| compound | space group | system | theory | remark | formation energy E_f [eV] |
|---|---|---|---|---|---|
| AlBAs2 | No. 24 | neutral As vacancy defect (site 3 of 3), 32-atom simulation cell, with respect to the elemental phases | SevenNet-l3i5 (machine-learned potential) | - | 2.64 |
| La3CuGeSe7 | No. 173 | neutral Cu self-interstitial, 24-atom simulation cell, with respect to the elemental phases | DFT (PBEsol) | doubtful: it includes the strain energy of another functional's geometry | 1.21 |